Task: estimate the HSE06 on r2SCAN+rVV10 geometries result for Sr-doped polar orthorhombic Hf₀.₅Zr₀.₅O₂ (Pca2₁) with Sr on 3.12% of cation sites and charge-compensating vacancies on 1.56% of O sites (0% biaxial strain relative to the polar phase's (001) plane, lowest-energy orientation for this phase, one Zr₁₆Hf₁₅SrO₆₃ SQS cell) (remark: not checked against measurements).
Answer: theoretical bandgap (counting any defect levels) 5.16 eV

Q: What does RPBE-D3(0) on r2SCAN+rVV10 geometries give for one O2 molecule on free-standing monolayer 1H-MoS2 with one Mo vacancy (in the van der Waals well) (remark: the molecule can also react with the sheet)?
A: The total spin magnetic moment is 2 μ_B.

Task: estimate the r2SCAN+rVV10 result for an O atom (in C7H5CoO2; bonded to C, and to 2 Hf of the surface) of reacted CoCp(CO)2 (turned into C7H7CoNO2 (with NH2 from the slab, on Hf)) on aminated monoclinic HfO₂(001) with 3.8 × 10¹⁴ cm⁻² bridging NH₂ and 3.8 × 10¹⁴ cm⁻² bridging OH (coverage 0.95 × 10¹⁴ cm⁻²) (remark: the surface is metastable, as it has a lower form; other products may be lower).
Answer: length of the O–C bond 1.31 Å, shortest O(adsorbate)–Hf(surface) bond length 2.20 Å, longest adsorbate–surface O–Hf bond 2.27 Å and height above the topmost non-hydrogen atom of the adsorbate-free surface -0.1 Å

Q: What does RPBE give for Ni on Fe's site at the 1/2⟨111⟩ screw dislocation in Fe in Im-3m (Burgers vector 1/2⟨111⟩, line along ⟨111⟩, one defect per 7.4 Å of line) (remark: functionals differ widely in iron)?
A: The m_Hirshfeld(Ni) at the dislocation core is 0.84 μ_B.

Q: What does harmonic transition-state theory on optB88-vdW//rev-vdW-DF2 give for the reaction CH₃CH₂OH* → CH₃CHOH* + H* on Ru(0001) precovered with 1.3 DMPD per nm² (1.59 nm² cell, dmpd: 2,4-dimethylpentadienyl) (remark: the same calculation in rev-vdW-DF2 missed its lab check on clean surfaces' barriers; any barrier to entering the layer is left out)?
A: The log10(reaction probability per collision from the gas) at 300 °C, site blocking by the layer ignored is -3.5.

Q: What does LAK on r2SCAN geometries give for a Ga atom (bonded to 4 O at 1.84 to 1.88 Å) (the higher in coupling of 2 such) in amorphous multicomponent oxide with In, Ga and Zn cations in a mole ratio of 2:3:1 (quenched structure 7, no defects) (remark: such values missed their lab check; a learned potential made the glass)?
A: The ⁷¹Ga quadrupolar coupling constant C_Q is -13.3 MHz.

Q: What does r²SCAN give for an O atom (bonded to 1 In and 3 Zn; 2.96 Å from the defect) at an O vacancy with one H 3.9 Å away (charge -1; as H on metal; the missing O was bonded to 1 In and 3 Zn; the metals nearest to the vacant site are Zn at 1.5 Å, Zn at 1.7 Å, Zn at 1.8 Å, Zn at 2.6 Å and Zn at 2.9 Å) in a-InZnO (In:Zn = 1:3) (remark: not checked against measurements; a learned potential made the glass; metals trap two of the electrons, and in HSE06 such forms are almost never as stable as charge +1; without the cell's charged background, about 0.2 eV higher per unit of positive charge; with the core hole its sign may differ)?
A: The initial-state O 1s core-level binding energy shift relative to the O average in the defect-free film is 0.03 eV and the ΔE_B(O 1s, initial state) with respect to the same site in the defect-free cell is 0.06 eV.

Task: estimate the LC-ωPBE-D3(BJ)/SMD//B3LYP-D4 result for the reaction in which H₂O₂ in water oxidizes the silicon–germanium bond of the SiGe model cluster SiH₂(GeH₃)-GeH₃ (reactants plus 6 explicit H2O, etchant conc. 1 M, multistep oxidative route) (remark: this method missed its lab check; ωB97M-V's barriers for Ge and SiGe are far above those from measured etch rates).
Answer: activation free energy at 25 °C (largest rise from the reactants or any earlier minimum) 144.2 kJ/mol and lg(k/s⁻¹) per bond from Eyring theory at 25 °C and c(etchant) = 1 mol/L -12.5

Q: What does r²SCAN give for the (C_O + Y_Zr) complex in monoclinic zirconia (charge state +3, 3-fold coordinated O site, C1 symmetry)?
A: The mean C–O distance (defect C to 2 O neighbours) is 1.311 Å and the total spin magnetic moment is 0 μ_B.

Task: estimate the r2SCAN on HSE06 geometries result for Cr on Al's site in alpha-Al2O3 in R-3c (charge -2, spin 5/2, about C3 symmetry, nucleus: O with 3 Al at 1.78 to 1.87 Å, 2.5 Å from the atom with the most spin, mean of 3 alike).
Answer: ¹⁷O quadrupole coupling constant 2.93 MHz and Voronoi spin population of the atom 0.049 electrons

Task: estimate the HSE result for Re_Al in rhombohedral lanthanum aluminate.
Answer: maximum stable charge state 4 e and q_min (lowest stable charge state) -2 e

Task: estimate the LAK on r2SCAN geometries result for an O atom (bonded to 3 In; 3.49 Å from the defect) at interstitial H (charge -1; as H on metal; nearest metals In at 1.9 Å, In at 1.9 Å, In at 2.3 Å, In at 3.0 Å and Zn at 3.6 Å) in a-InZnO (In:Zn = 5:1) (remark: such values missed their lab check; a learned potential made the glass; usually not the lowest form at this charge).
Answer: nuclear quadrupole coupling constant C_Q of ¹⁷O 4.80 MHz

Task: estimate the HSE result for the (B_Ga + Li_Ga) complex in wurtzite gallium nitride (charge -1, spin 1/2, about C1 symmetry, nucleus: B with 4 N at 1.61 to 1.66 Å, part of the defect, 1.61 Å from the atom with the most spin) (remark: in a test radical the isotropic part was over 25% off the all-electron value).
Answer: isotropic hyperfine parameter a for ¹¹B -22.2 MHz and ¹¹B anisotropic hyperfine constant b (A∥ = a + 2b) 2.67 MHz

Q: What does PBE0-D3(BJ) on r2SCAN+rVV10 geometries give for the reaction Si-O + HBr → Si-Br + H-O of one molecule with one Si-O bond in amorphous Hf2Si2O5N2 (at the bond with the lowest transition state found) (remark: barely checked against measurements; a learned potential made the glass; probably about 0.2 eV too low, to judge by coupled cluster on molecules; the search is unsure in glasses with a metal; the molecule may have easier ways to react; the attacked bond doesn't fully break; includes the molecule's move from another atom, where it may react more easily)?
A: The E_a (from the molecule's lowest state next to the bond) is 0.38 eV.

Task: estimate the r²SCAN result for a Ga atom (neighbours O at 1.81, 1.82 and 1.93 Å; H at 1.65 Å; nearest metal Zn at 3.00 Å; 1.65 Å from the defect) at an O vacancy holding two H (charge +2; as one H on metal and a hydroxyl; the missing O was bonded to 1 Ga and 2 Zn; nearest metals Ga at 1.7 Å, Zn at 2.1 Å, Zn at 2.1 Å, Zn at 2.9 Å and Zn at 3.8 Å) in a-GaZnO (Ga:Zn = 1:1) (remark: not checked against measurements; a learned potential made the glass; without the cell's charged background, about 0.2 eV higher per unit of positive charge; with the core hole its sign may differ).
Answer: initial-state Ga 1s core-level binding energy shift relative to the Ga average in the defect-free film 0.72 eV and ΔE_B(Ga 1s, initial state) with respect to the same site in the defect-free cell 0.97 eV

Task: estimate the r²SCAN result for N on O's site with added H near the interface of amorphous SiO₂ on amorphous InGaZnO₄ (model 2) (1.5 Å from interface 1 on the amorphous InGaZnO₄ side) (remark: one site in one model; includes a wider rearrangement of the stack; a lower state of another sort isn't counted; an unsure charge correction; the passivant doesn't stay bonded at the defect; a nearby site is lower; its depth differs with its charge; not checked against measurements).
Answer: binding energy (positive if bound) relative to interstitial H 5.0 Å into the amorphous InGaZnO₄, Fermi level at the VBM of amorphous InGaZnO₄ -0.18 eV

Q: What does r2SCAN+rVV10 give for the reaction Ti* + ZrCl4(g) → [1 Zr in Ti's place]* + TiCl4(g) at a top Ti atom (originally bonded to 5 O) on pristine (101) facet of anatase TiO₂ (simulation cell with a 1.55 nm² cross-section parallel to the surface) (remark: not checked against measurements)?
A: The ΔE_conv is 0.19 eV.

Task: estimate the DFT-LDA result for Sn-alloyed polar Pca2₁ ZrO₂ with Sn on 6.25% of cation sites (0% biaxial strain relative to the polar phase's (001) plane, lowest-energy orientation for this phase, one Zr₃₀Sn₂O₆₄ SQS cell) (remark: not checked against measurements).
Answer: energy relative to the polar orthorhombic Pca2_1 film 0.0 meV per formula unit

Q: What does HSE06-D3(BJ)//r2SCAN+rVV10 give for the etch step (*F)(*NH)AlF2 → the surface without it + AlF3(g) (AlF3 leaving; once the site has reacted with 3 HF) on clean AlN(101̄0) surface (computational cell spanning 0.93 nm² in the surface plane) (remark: not checked against measurements)?
A: The desorption energy E_des of the volatile product is 4.11 eV.

Task: estimate the HSE result for an As vacancy near the interface of Al2O3 on As-terminated GaAs(001) (3.6 Å into the GaAs from interface 1, the upper As-terminated (001) face of GaAs against Al2O3, at a site bonded to 4 Ga) (remark: one site in one model).
Answer: total spin moment in charge state +2 1 μ_B, smallest Ga-Ga interatomic distance across the vacant site (charge state +2) 4.01 Å and largest atomic Hirshfeld spin population, on Ga, charge state +2 0.37 μ_B

Task: estimate the GGA-PBEsol result for argon at the coincidence-lattice interface between the (111) face of Cu and the (0001) face of Ru (Γ = 1/0.72 atoms/nm², 13:12 interface supercell, twisted by 16.1°, Ru lattice strained -2.7% and -2.7%) (remark: the same calculation in r2SCAN missed its lab check; an idealized interface, with no sites tried inside the Ru; the conductor would break within itself first).
Answer: change in Griffith work of interfacial separation per solute atom (Rice-Wang, negative if embrittling), solute on the ruthenium fracture surface -5.33 eV

Q: What does r²SCAN give for an In atom (with a share of the trapped electrons; neighbours O at 2.22, 2.25, 2.29 and 2.44 Å; nearest metal Ga at 2.60 Å; 2.46 Å from the defect) at an O vacancy holding one H (charge -1; as H on metal; the missing O was bonded to 4 In; nearest metals In at 2.2 Å, In at 2.3 Å, In at 2.5 Å, In at 2.6 Å and Ga at 3.5 Å) in amorphous multicomponent oxide with In, Ga and Zn cations in a mole ratio of 3:1:1 (remark: not checked against measurements; a learned potential made the glass; it may ionize in a larger cell; metals trap two of the electrons, and in HSE06 such forms are almost never as stable as charge +1; without the cell's charged background, about 0.2 eV higher per unit of positive charge; with the core hole its sign may differ)?
A: The initial-state In 1s core-level binding energy shift relative to the In average in the defect-free film is 0.41 eV and the ΔE_B(In 1s, initial state) with respect to the same site in the defect-free cell is -0.04 eV.

Task: estimate the DD-PBE0 on HSE06 geometries result for the (Al_Ga + Ca_Ga) complex in beta-gallium oxide in C2/m (charge 0, spin 1/2, on the Ga site with 6 O at a mean 2.00 Å and the Ga site with 6 O at a mean 2.00 Å, about C1 symmetry, nucleus: Ga with 4 O at 1.83 to 1.87 Å, 4.19 Å from the atom with the most spin).
Answer: e²qQ/h for ⁶⁹Ga 14.9 MHz and Voronoi spin population of the atom 0.001 electrons

Q: What does r2SCAN+rVV10//rev-vdW-DF2 give for Al(CH₃)₂ on the Al/Co-terminated (110) surface of CoAl at an initial Cl coverage of 6.6 atoms nm⁻² (0.91 nm² of surface per periodic cell) (remark: the same calculation in rev-vdW-DF2 missed its lab check on clean surfaces; the slab's lower magnetic state isn't used)?
A: The formation energy relative to Al(s), CH₄(g) and H₂(g) is 0.01 eV.

Q: What does harmonic transition-state theory on optB88-vdW//rev-vdW-DF2 give for the reaction TiCpCl3* + Si* → TiCpCl2* + SiCl* on Si-terminated C54-TiSi2(111) precovered with 8.8 Si per nm² (1.82 nm² of surface per periodic cell) (remark: the same calculation in rev-vdW-DF2 missed its lab check on clean surfaces' barriers; the saddle has no imaginary mode on a rigid slab; the surface itself rearranges; the search may have missed a lower arrangement of the layer; may be too fast, as any rise to the separated fragments isn't counted)?
A: The log10 of the forward rate constant in site⁻¹ s⁻¹ at 200 °C and unit coverages is -1.7, the log10 of the forward rate constant in site⁻¹ s⁻¹ at 300 °C and unit coverages is 0.6 and the log10 of the forward rate constant in site⁻¹ s⁻¹ at 400 °C and unit coverages is 2.2.

Task: estimate the r²SCAN result for the (F_O + F_O) complex in α-quartz germanium dioxide in P3₁21 (charge state 0).
Answer: O Bader charge (one atom, 3.7 Å from the defect center) -1.24 e, Ge Bader charge (one atom, 3.8 Å from the defect center) 2.55 e, average net Bader charge of 2 oxygen atoms at a distance of 3.9 Å from the defect centre -1.25 e, Ge Bader charge (one atom, 4.0 Å from the defect center) 2.52 e, O Bader charge (one atom, 4.0 Å from the defect center) -1.26 e and O Bader charge (one atom, 4.3 Å from the defect center) -1.24 e

Task: estimate the r2SCAN+rVV10//rev-vdW-DF2 result for SiFI₃* on Si-terminated Mo₅Si₃(110) (remark: the same calculation in rev-vdW-DF2 missed its lab check).
Answer: adsorption energy (negative values indicate binding) -0.77 eV and formation energy referenced to gas-phase HF, SiH₄, HI and H₂ -4.10 eV

Task: estimate the RPBE on r2SCAN geometries result for vacancy-mediated Ca diffusion in tantalum hemicarbide in P3̄m1 (substituting for Ta, as a complex with a vacant Ta site) (remark: not checked against measurements; activation energies built on it missed their lab check).
Answer: E_m in the (001) plane 4.20 eV, upper bound on the migration barrier for three-dimensional diffusion 6.54 eV and highest transition-state energy among the impurity hops, referenced to the ground-state impurity–vacancy complex 2.93 eV

Q: What does DD-PBE0 on HSE06 geometries give for Ir_In in bixbyite indium oxide (charge +1, spin 1/2, on the In site with 6 O at a mean 2.18 Å, about Ci symmetry, nucleus: In with 6 O at 2.13 to 2.26 Å, 3.35 Å from the atom with the most spin, mean of 2 alike)?
A: The e²Qq/h of ¹¹⁵In is 155 MHz and the Voronoi spin population of the atom is -0.001 electrons.

Task: estimate the binary-encounter-Bethe (BEB) theory on G0W0 levels//ωB97X-D3(BJ) result for gaseous GeF3(NH2) (name: aminotrifluorogermane) (remark: this method missed its lab check).
Answer: maximum total electron-impact ionization cross section 8.43 Å²

Q: What does ωB97X-D3(BJ) give for the gas-phase ligand exchange Pt(acac)2 + SiH2Cl2 → PtH(acac) + SiHCl2OC(CH3)(CHC(CH3)(O)) (acac: acetylacetonate)?
A: The Si-O distance (new bond, second product) is 1.72 Å, the BO_Mayer(Si–O) of the new bond in product 2 is 1.53 and the Hirshfeld atomic charge of Si in the second reaction product is 0.37 e.

Q: What does detailed balance with unit sticking on optB88-vdW//rev-vdW-DF2 give for SiCl3N(C(CH3)(NCH(CH3)2))(CH(CH3)2) adsorbed on Ni/Si-terminated NiSi(010) (axes b < a < c) (remark: the same calculation in rev-vdW-DF2 missed its lab check on binding energies; a lower, chelated state may have been missed)?
A: The log10 of the thermal desorption rate constant k_des in s⁻¹ at 200 °C is 4.9, the log10 of the thermal desorption rate constant k_des in s⁻¹ at 300 °C is 7.6 and the log10 of the thermal desorption rate constant k_des in s⁻¹ at 400 °C is 9.4.